Computed values

Task: estimate the r2SCAN+rVV10 with HSE06 band edges result for Ir on In's site in In3AlAs4 [P-43m] (an ordered alloy, in the growth that favours it most, with chemical potentials relative to the elements of -1.1 eV for Ir and -0.44 eV for In) (remark: not checked against measurements).
Answer: formation energy with Fermi level at valence band top (charge +2) 2.30 eV, formation energy with Fermi level at valence band top (charge +1) 2.53 eV, formation energy with Fermi level at valence band top (charge 0) 3.08 eV, formation energy with Fermi level at valence band top (charge -1) 4.07 eV and formation energy with Fermi level in mid gap 3.05 eV

Task: estimate the r²SCAN result for an O atom (bonded to 2 Ga and 1 Zn; 2.84 Å from the defect) at interstitial H (charge -1; as H on metal; nearest metals Ga at 1.5 Å, Ga at 2.4 Å, Ga at 2.6 Å, Ga at 3.0 Å and Ga at 3.1 Å) in a-GaZnO (Ga:Zn = 5:1) (remark: not checked against measurements; a learned potential made the glass; usually not the lowest form at this charge; without the cell's charged background, about 0.2 eV higher per unit of positive charge; with the core hole its sign may differ).
Answer: initial-state O 1s binding-energy shift (relative to its element's mean in the defect-free film) -0.62 eV and initial-state O 1s binding-energy shift (relative to the same atom without the defect) -0.20 eV

Task: estimate the HSE06-D3(BJ)//r2SCAN+rVV10 result for the reaction O-Fe(C5H5)* + HCOOH → O-Fe(O2CH)* + CpH (co-reactant's ligand exchange; following O-H* + FeCp2 → O-Fe(C5H5)* + CpH; the grafted Fe is bonded to one O and one OH of the surface) on α-cristobalite SiO2(101) surface with a single-silanol density of 4.9 nm⁻² (1.63 nm² supercell) (remark: not checked against measurements).
Answer: adsorption energy before reaction (negative if bound) -0.86 eV, reaction energy (from the separated reactants to the separated products) -0.32 eV, reaction energy (from the separated reactants to the adsorbed products, before desorption) -0.75 eV and desorption energy of the gaseous product 0.43 eV

Task: estimate the HSE06 + transition-state theory with r2SCAN prefactors result for interstitial H in non-crystalline In-Sn oxide of metal ratio In:Sn = 9:1 (sample #3, 153 atoms) (remark: a learned potential made the glass; the activation energy is too high, to judge by measurements on In-Ga-Zn oxides).
Answer: log10 of the defect's diffusivity in cm²/s (charge +1, at 100 °C) -17.5, log10 of the defect's diffusivity in cm²/s (charge +1, at 200 °C) -13.9, log10 of the defect's diffusivity in cm²/s (charge +1, at 300 °C) -11.6 and log10 of the defect's diffusivity in cm²/s (charge +1, at 400 °C) -10.0

Task: estimate the HISS result for Cd on In's site in bixbyite In2O3 [Ia-3] (on the In site with 6 O neighbours at a mean 2.19 Å, net spin 2 μB at charge +1 and 1 μB at charge 0) (remark: the same atoms are lower as another defect; the carrier changes its orbital on the way; the host also self-traps holes; from an extrapolated curve; such barriers missed their lab check, and real ones can be far lower).
Answer: classical capture barrier from the configuration-coordinate curves (hole capture at charge 0) 0.01 eV

Q: What does rev-vdW-DF2//r2SCAN+rVV10 give for the reaction HBr(g) → HBr(surface, split or whole) on initially bare hexagonal La2O3(0001) after adsorption of 7.5 HBr per nm² (1.20 nm² supercell) (remark: not checked against measurements; a rebuilt layer, which a real surface needn't reach)?
A: The mean reaction energy (from zero up to this coverage) is -2.00 eV and the mean reaction energy (from 5.8 per nm² up to this coverage) is -2.05 eV.

Q: What does HSE06 on r2SCAN+rVV10 geometries give for a freestanding (100)-oriented Hf0.5Zr0.5O2 thin film 6 cation layers thick, cut from the ferroelectric orthorhombic Pca2_1 phase (c as the polar axis, Hf layers alternating with Zr layers, each surface carrying 2 adsorbed H2O per 26 Å²) (remark: not checked against measurements; sensitive to the arrangement of H; the k-mesh can miss a band edge)?
A: The electron affinity (from the bulk band edge, polarization's negative face) is 1.55 eV.

Task: estimate the one-shot HSE06 on r2SCAN+rVV10 orbitals and geometries result for a freestanding (110)-oriented ZrO2 thin film 4 cation layers thick, cut from the ferroelectric orthorhombic Pca2_1 phase (bulk polarization along c, pristine surfaces) (remark: not checked against measurements; it may have no barrier to the lower form; only metastable).
Answer: surface energy (mean of both faces) 1.46 J/m2 and energy relative to the bulk monoclinic (P21/c) phase 906.3 meV per cation